DFT results

crystal  space group  method  net moment [μB per atom]
SnPbBaO3  P21/m  r2SCAN meta-GGA  0.00
Cu2TiP  Cmcm  r2SCAN meta-GGA  0.00
Sn3OsTc2Zr3  P-62m  r2SCAN meta-GGA  0.00
PdBi  P213  r2SCAN meta-GGA  0.00
ZnCaTl2F6  Fm-3m  HSE06 hybrid DFT  0.00
Hf3Zr3ReBi2  Ama2  r2SCAN meta-GGA  0.00
TaUFrO6  P41  r2SCAN meta-GGA  0.00
Ga2Bi2Se5  P-3m1  r2SCAN+D4  0.00
TiCu4S4  I-42m  r2SCAN+D4  0.00
MoPbO4  P4/nbm  r2SCAN+rVV10  0.00
BaC4O4  C2/m  r2SCAN meta-GGA  0.00
InCdMgLi  F-43m  r2SCAN meta-GGA  0.00